Computed values

At the r2SCAN meta-GGA level, an ordered substitutional alloy with Li occupying 1/16 of the W sites in wolfram (Im3̄m) (charge-neutral W₁₅Li cell with Pm-3m symmetry, uniaxial tensile loading along [100], all other stress components relaxed to zero) shows a bond length d of the most stretched W–W pair at a tensile strain of 12.5% of 3.593 Å, a bond length d of the most stretched W–W pair at a tensile strain of 15% of 3.677 Å and a bond length d of the most stretched W–W pair at a tensile strain of 17.5% of 3.743 Å.